Computed values

ordered AgSbSe0.5S2.5 [Cm]
functional: PBEsol
density of states within about 0.2 eV of the Fermi level: 0.476 states/eV per atom

Zr3PbC [Cmcm], -0.8% biaxial strain in the (010) plane
functional: r²SCAN
volume: 19 Å³/atom